Calculations on LaRhGa6 [P4/mmm] with DFT (r2SCAN) yield a density of states within about 0.4 eV of the Fermi level of 0.310 states/eV per atom.
Calculations on a neutral Ag antisite on the Sc site (Ag_{Sc}) in Sc2AgGa [P4/mmm] (supercell of 32 atoms) with DFT (PBEsol) yield a density of states within about 0.4 eV of the Fermi level of 0.739 states/eV per atom.
With DFT (PBEsol), we obtain for a substitutional Zr impurity at the Cr site (Zr_{Cr}) in L12-ordered CrPt3 (substitution level 1/8) a density of states within about 0.4 eV of the Fermi level of 1.037 states/eV per atom, a spin polarisation near the Fermi level of 59.33 %, a net spin moment of the cell of 18.74 μB and a largest spin moment on one atom of 2.811 μB.
With DFT (r2SCAN), we obtain for the neutral Al vacancy (V_{Al}) (site 4 of 4) in Rh2Ni5Al7 [P2/m] (supercell of 28 atoms) a density of states within about 0.4 eV of the Fermi level of 0.445 states/eV per atom.